At the DFT (r2SCAN) level, Tl2SrCr2O8 in R-3m (remark: has imaginary modes) shows a largest imaginary phonon frequency of -64 1/cm, a highest phonon frequency ω_max of 996 1/cm and a highest LO phonon frequency at Γ of 996 1/cm.
At the r2SCAN + spin-orbit coupling level, n-type conduction in C₄H₁₀CuIN₂ in #12 shows a thermopower S with 1e+18 carriers/cm³ at 900 K of -601 μV/K, a thermopower S with 1e+19 carriers/cm³ at 900 K of -403 μV/K, a thermopower S with 1e+20 carriers/cm³ at 900 K of -215 μV/K and a thermopower S with 1e+21 carriers/cm³ at 900 K of -81 μV/K.
According to DFT (r2SCAN), Sr2Nb2O7 in Cmc21 (remark: signs depend on the cell's orientation) has a r33 Pockels coefficient of -21.7 pm/V, a r51 Pockels coefficient of -16.1 pm/V, a r13 Pockels coefficient of -9.02 pm/V, a r23 Pockels coefficient of -7.34 pm/V and a r42 Pockels coefficient of -2.62 pm/V.
According to DFT (r2SCAN), the strontium yttrium silver sulfide SrYAgS₃ in #12 (remark: has imaginary modes) has a largest imaginary phonon frequency of -18 1/cm, a highest phonon frequency ω_max of 314 1/cm and a highest LO phonon frequency at Γ of 314 1/cm.
At the DFT (r2SCAN) level, the aluminum tungsten oxide Al₂WO₆ in #136 (T = 300 K) shows a median MFP of heat-carrying phonons of 63 nm, a thermal-conductivity-weighted median phonon group velocity of 3.8 km s⁻¹ and a median lifetime of the phonons responsible for heat conduction of 14 ps.
According to r2SCAN+U and HSE06, the manganese titanium vanadium oxide MnTiV₂O₆ in #1 has a low-frequency dielectric constant of 19.3.
At the DFT (r2SCAN) level, Sr₂Zn₂O₂TeSe in #156 shows a powder SHG coefficient of 3.77 pm/V, a maximum SHG coefficient d for parallel pump and harmonic polarizations of 5.84 pm/V and a nonlinear optical Miller delta δ_M of 0.053 pm/V.
At the DFT (r2SCAN) level, ThSiO4 in I41/amd shows a specific heat at constant volume at 298 K of 0.323 J g⁻¹ K⁻¹.
According to r2SCAN + spin-orbit coupling, n-type conduction in α-BiB₃O₆ has a thermopower S with 1e+18 carriers/cm³ at 900 K of -716 μV/K, a thermopower S with 1e+19 carriers/cm³ at 900 K of -518 μV/K, a thermopower S with 1e+20 carriers/cm³ at 900 K of -323 μV/K and a thermopower S with 1e+21 carriers/cm³ at 900 K of -149 μV/K.
At the HSE06 + spin-orbit coupling level, hole carriers in Ba₂OI₂ in #72 shows a thermopower S with 1e+18 carriers/cm³ at 900 K of 721 μV/K, a thermopower S with 1e+19 carriers/cm³ at 900 K of 523 μV/K, a thermopower S with 1e+20 carriers/cm³ at 900 K of 329 μV/K and a thermopower S with 1e+21 carriers/cm³ at 900 K of 157 μV/K.
According to r2SCAN+rVV10, AgSb₂F₁₂ in #2 has a Sb–F nearest-neighbor distance of 1.85 angstrom and an Ag–F nearest-neighbor distance of 2.11 angstrom.
According to DFT (r2SCAN), the lanthanum rhodium aluminum silicide LaRhAl₄Si₂ in #123 has a superconducting pairing gap of 0.11 meV, a London penetration depth λ_L of 62 nm, a superconducting coherence length of 730 nm, a Sommerfeld constant γ including the electron-phonon factor (1 + λ) of 8.5 mJ/(K² mol of formula units), a D(E_F) including both spins of 0.31 per eV per atom and a Drude plasma frequency of 3.8 eV.